| Formula | Space group | Theory | Result |
|---|---|---|---|
| rhombohedral CaSc$_2$Pd$_4$Zn | R$\bar{3}$m | r2SCAN meta-GGA | bulk modulus 66 GPa |
| cupromolybdite (Cu$_3$Mo$_2$O$_9$) | - | r2SCAN meta-GGA | b-axis hole mass m$_h$,b 6.9 mₑ; m*$_h$,a 32 mₑ |